DFT results

Pb3CdSe2Te2 (R3m) by DFT-PBEsol → mean electron effective mass 0.17 electron masses
Pb4SSeTe2 (Pmm2), ε_biax = -1.6% in the (010) plane by DFT-r2SCAN (remark: doubtful) → mean electron effective mass 0.17 electron masses
cadmium zinc sulfide CdZnS2 (P3m1), ε_biax = +4.5% in the (11-20) plane by PBEsol+D3 → mean electron effective mass 0.12 electron masses
In2GaAlAs4 (Cm) by DFT-r2SCAN → mean electron effective mass 0.05 electron masses
hafnium tin selenide HfSnSe4 (P-3m1) by PBE+D3(BJ) (remark: doubtful: the gap is so narrow that the bands may be inverted) → mean electron effective mass 0.36 electron masses
WMoS2Se2 (P-6m2) by GFN1-xTB (tight binding) → mean electron effective mass 0.59 electron masses
B2NP (C2/m) by rVV10 → mean electron effective mass 0.28 electron masses
lithium tantalum niobium oxide Li2TaNbO6 (C2) by DFT-PBEsol → mean electron effective mass 1.65 electron masses
Sn2Ge2SeTe3 (Cm), -1.5% strain applied along the [001] axis by DFT-PBE (remark: doubtful: the gap is so narrow that the bands may be inverted) → mean electron effective mass 0.33 electron masses
Al4Se3S (P3m1) by PBE+D3(BJ) → mean electron effective mass 0.48 electron masses
potassium silver oxide KAgO (I4/mmm), [110], [001] shear strain component = +3% by DFT-r2SCAN → mean electron effective mass 0.62 electron masses
SnPbO2 (Cmc21) by rev-vdW-DF2 → mean electron effective mass 0.28 electron masses